Computed values

Task: estimate the LAK with a full core hole on r²SCAN geometries result for an O atom (of a hydroxyl; neighbours Ga at 2.12 Å (which has 5 O), In at 2.19 Å (6 O), In at 2.29 Å (6 O); H at 0.986 Å; 0.99 Å from the defect) at interstitial H (charge +1; as a hydroxyl; nearest metals Ga at 2.7 Å, Ga at 2.7 Å, In at 2.8 Å, In at 2.8 Å and In at 3.0 Å) in amorphous In-Ga-Zn oxide (In:Ga:Zn = 4:1:1) (remark: such values missed their lab check; a learned potential made the glass).
Answer: shift of the onset of the O K-edge absorption (relative to the same atom without the defect) 1.69 eV and shift of the centroid of the O K-edge absorption (relative to the same atom without the defect) 1.21 eV

Task: estimate the CCSD(T)//ωB97X-D3(BJ) result for the gas-phase dissociative ionization e⁻ + Hf(OMe)4 → Hf(OMe)3⁺ + OCH3 + 2 e⁻ (remark: not checked against measurements).
Answer: thermochemical threshold energy at 0 K 11.12 eV

Q: What does optB88-vdW on rev-vdW-DF2 geometries give for an ordered monolayer of the carboxylic acid C8H8O2 (R-COOH → RCOO* + ½ H2, R = benzyl) on bare W(110) (4.04 molecules per nm², 2 per cell) (remark: not checked against measurements)?
A: The reaction energy per molecule (from the uncoated surface and the gas, negative if favourable) is -2.81 eV.

Task: estimate the r²SCAN result for a defect pair of a substitutional Se impurity and a substitutional Te impurity (Se_Si–Te_Si) in diamond cubic Si in Fd-3m (overall spin moment 1 μB when the defect charge is +1, 0 μB when it is 0) (remark: depends on the cell's size; such barriers missed their lab check, and real ones can be far lower).
Answer: classical capture barrier from the configuration-coordinate curves (electron capture at charge +1) 0.13 eV and Marcus capture barrier (electron capture at charge +1) 0.09 eV

Task: estimate the RPBE//rev-vdW-DF2 result for the SiHI2–H bond-breaking step SiH2I2* → SiHI2* + H* on Si-terminated TaSi2(10-12) with 7.9 CH3 nm⁻² preadsorbed (supercell area of 1.53 nm²) (remark: the layer has a lower arrangement that the search missed; the surface itself rearranges; the saddle is mainly another motion than the bond's breaking).
Answer: energy of the transition state relative to the gas-phase reactant 1.74 eV

Task: estimate the r²SCAN on HSE06 geometries result for a Ru dopant on an In site (Ru_In) in bixbyite In2O3 (charge +1, spin 1, on the In site with 6 O at a mean 2.18 Å, about Ci symmetry, nucleus: In with 6 O at 2.12 to 2.29 Å, 3.34 Å from the atom with the most spin, mean of 2 alike) (remark: the sign means little, as η is near 1).
Answer: quadrupole coupling eQVzz/h of ¹¹⁵In -127 MHz

Task: estimate the r²SCAN-D4//rev-vdW-DF2 result for solid Mn(C17H23)2 (C17H23 has SMILES CC(C)(C)c1c[c-](C(C)(C)C)c2ccccc12) (crystalline molecular solid, P21/c symmetry, primitive-cell Z = 4) (remark: the same calculation in rev-vdW-DF2 missed its lab check on differences between like compounds).
Answer: static sublimation energy (no vibrations) 141.1 kJ/mol, sublimation enthalpy at 298 K (estimated as the static energy minus 2RT) 136.2 kJ/mol and D4 dispersion part of the static sublimation energy 105.9 kJ/mol

Q: What does RPBE on r²SCAN geometries give for substitutional Zn on the Ir site in amorphous Ir45Ta55 (mean value over the sites sampled) (remark: not checked against measurements; a learned potential made the glass; only 2 sites gave a value; sites were chosen for an easy hop of the host's atom)?
A: The binding energy to a neighbouring Ir vacancy (positive if they attract) is -0.15 eV and the barrier to hop into a neighbouring Ir vacancy is 0.74 eV.

Q: What does rev-vdW-DF2 give for the band of the antisymmetric Si-C stretch of CH3 bonded to Si (mixed with the skeletal bend at Si bonded to two C and two O; rock of CH3 bonded to Si; one mode per cell) at the reacting site after the step O-H* + SiMe3(OEt) → O-SiMe2(OEt)* + CH4 on SiO2 (amorphous, surface OH: 4.1 nm⁻²) (1.5 nm² surface cell) (remark: not checked against measurements; one small patch, and a learned potential made the glass; the product may have lower forms)?
A: The infrared intensity (per cell, field normal to the surface) is 1.1 km/mol.

Task: estimate the HSE06 on r²SCAN geometries (VASP) result for interstitial Cu at the coherent twin boundary on (111) in GaP in F-43m (a rotation twin, charge +1, relative to its lowest site in the bulk on the polar fault's lower-energy side) (remark: not checked against measurements; uncertain by about 0.005 eV from the potential step across the fault).
Answer: site energy (2.8 Å from the fault's middle towards the anion face, beside 4 P) -0.014 eV

Q: What does r²SCAN give for an O atom (bonded to 2 In and 1 Zn; 2.95 Å from the defect) at interstitial H (charge -1; as a hydroxyl; nearest metals Zn at 2.3 Å, Zn at 2.4 Å, In at 3.0 Å, Ga at 3.0 Å and In at 3.0 Å) in amorphous InGaZnO4 generated with a cooling rate of 270 K/ps (remark: such values missed their lab check; a learned potential made the glass; metals trap two of the electrons, and in HSE06 such forms are almost never as stable as charge +1)?
A: The quadrupole coupling C_Q of ¹⁷O is 4.47 MHz and the field-gradient asymmetry η is 0.69.

Q: What does harmonic transition-state theory on optB88-vdW//rev-vdW-DF2 give for the reaction CH2CH2CO* → CHCH2CO* + H* on Ir(100) (remark: the same calculation in rev-vdW-DF2 missed its lab check on barriers)?
A: The log10 of the forward rate constant in s⁻¹ (200 °C) is 10.3, the log10 of the forward rate constant in s⁻¹ (300 °C) is 10.9, the log10 of the forward rate constant in s⁻¹ (400 °C) is 11.4 and the log10 of the backward rate constant in s⁻¹ (300 °C, per site at unit coverages) is 7.6.

Task: estimate the PBEsol on HSE06 geometries result for a defect pair of a C dopant on an O site and a C dopant on an O site (C_O–C_O) in ferroelectric orthorhombic HfO2 (charge +1, spin 1/2, on the O site with 4 Hf at a mean 2.18 Å and the O site with 4 Hf at a mean 2.18 Å, about C1 symmetry, nucleus: C with 1 C at 1.31 Å and 4 Hf at 2.26 to 2.86 Å, part of the defect, 1.31 Å from the atom with the most spin) (remark: the electron may be partly the host's own).
Answer: isotropic ¹³C hyperfine coupling a -5.02 MHz, axial ¹³C hyperfine coupling b (A∥ = a + 2b) 19.8 MHz and net spin on the atom (in its Voronoi cell) 0.226 electrons

Task: estimate the HSE06-D3(BJ)//r²SCAN+rVV10 result for the etch step (*N)2(*NH)SiF + HF(g) + HF(g) → (*N)(*NH)SiF2 + *NH + HF(g) (HF breaking the Si-N back bond (to *N), with a second HF as the proton's relay) on amorphous Si3N4 with 4.3 NH2 and 4.3 NH per nm² (at the Si that starts bonded to F at 1.61, N at 1.70, N at 1.78 and N at 1.82 Å, whose 1.78 Å bond breaks, 1.16 nm² cell) (remark: one patch of a glass that a learned potential made; one site of one small amorphous model; the surface is metastable, as it has a lower form).
Answer: calculated gap of the thin slab with its surface states (before the step) 4.55 eV, highest occupied level of the slab (before the step, relative to vacuum) -5.40 eV and lowest unoccupied level of the slab (before the step, relative to vacuum) -0.85 eV

Task: estimate the LDA result for (Mg, Ta) co-doped monoclinic HfO2 (P21/c) with 6.25% Mg and 12.5% Ta on the cation sites (zero pressure, one Hf26Ta4Mg2O64 SQS) (remark: not checked against measurements).
Answer: energy relative to the polar Pca21 phase -61.7 meV per formula unit

Q: What does r²SCAN give for interstitial Co in amorphous SnO2 (charge state +2, averaged over the lowest-energy site in each cell) (remark: a learned potential made the glass)?
A: The Bader charge of Co is 1.39 e and the net spin moment is 3 μB.

Q: What does r²SCAN with semicore states give for an O atom (bonded to 3 Ga at 1.84 to 1.89 Å) in amorphous In-Ga-O with In:Ga = 1:2 (pristine structure from quench run 6) (remark: such values missed their lab check; a learned potential made the glass)?
A: The quadrupole coupling C_Q of ¹⁷O is 5.01 MHz.

Task: estimate the PBEsol ΔSCF on r²SCAN geometries result for an O atom (bonded to 2 Hf at 2.01 to 2.18 Å and 1 Ta at 2.03 Å; 2.2 Å from the defect's centre; 2.1 Å into the amorphous HfO2 from the electrode's outer plane) at interstitial H (1.8 Å into the amorphous HfO2 from the electrode's outer plane) in a stack of metal-insulator-metal stack (amorphous HfO2, TaN(001) electrodes, O excess of 4.8 atoms/nm²) (remark: atoms' shifts narrowly missed their lab check; one small model of the interface; the stack has a lower, rebuilt form; the oxide's binding energies are probably too high).
Answer: core-level O 1s binding energy (from the Fermi level, calibrated to one measured line) 530.49 eV

Task: estimate the LAK on r²SCAN geometries result for S-substituted GaSb (F-43m, Sb-site dopant fraction 6.25%, dopant concentration 1.1×10²¹ cm⁻³) (non-SOC calculation, ordered array of charge-neutral dopants, undoped r2SCAN+rVV10 cell parameters) (remark: not checked against measurements).
Answer: shift of the valence band edge on doping (aligned at the host's cores) -0.159 eV, spectral weight kept by the valence band edge 91 %, share of the valence band edge on S 1.8 %, shift of the conduction band edge on doping (aligned at the host's cores) -0.489 eV, spectral weight kept by the conduction band edge 79 % and share of the conduction band edge on S 4.5 %

Task: estimate the ωB97M-V/SMD//B3LYP-D4 result for the aqueous cleavage of the Si-F bond of Si(OH)3-F by water (no further explicit waters, etchant at 1 mol/L, associative path) (remark: this method missed its lab check).
Answer: Gibbs energy of the reactant complex relative to the separated reactants (25 °C) 5.6 kJ/mol, Gibbs energy of the intermediate relative to the separated reactants (adduct, 25 °C) 37.2 kJ/mol, Gibbs energy of the second transition state relative to the separated reactants (Si-F breaks and H transfer, 25 °C) 130.0 kJ/mol and Gibbs energy of the product complex relative to the separated reactants (25 °C) 40.5 kJ/mol

Q: What does HSE06 give for a defect pair of a F dopant on an O site and a La dopant on a Hf site (F_O–La_Hf) in HfSiO4 in I41/amd (most stable configuration of each charge state) (remark: not checked against measurements)?
A: The lowest principal value of the elastic dipole (positive if it expands the crystal) (charge 0) is 23.1 eV, the middle principal value of the elastic dipole (positive if it expands the crystal) (charge 0) is 25.1 eV and the highest principal value of the elastic dipole (positive if it expands the crystal) (charge 0) is 28.3 eV.

Task: estimate the PBEsol result for C diffusion along the Cu(111)/W(110) coincidence interface (CSL-type match of 10:8 surface cells, in-plane rotation 5.3°, W strain -0.3% and -2.3%) (remark: the same calculation in r2SCAN missed its lab check; an idealized interface).
Answer: migration barrier of the interstitial C (along [-101]) 1.35 eV and migration barrier of the interstitial C (along [1-21]) 1.29 eV

Q: What does LAK on r²SCAN geometries give for a Ga atom (bonded to 4 O at 1.79 to 1.89 Å) in amorphous 1:4:1 indium-gallium-zinc oxide (pristine structure from quench run 6) (remark: such values missed their lab check; a learned potential made the glass)?
A: The quadrupole coupling C_Q of ⁷¹Ga is -20.5 MHz.

Q: What does rev-vdW-DF2 give for SiH3N(CH3)2 adsorbed on Si-terminated NbSi2(10-12) precovered with 13.7 Si per nm² (1.53 nm² cell) (remark: this method missed its lab check on clean surfaces; the surface itself rearranges; the layer has a lower arrangement that the search missed)?
A: The adsorption energy (negative if bound) is -0.95 eV.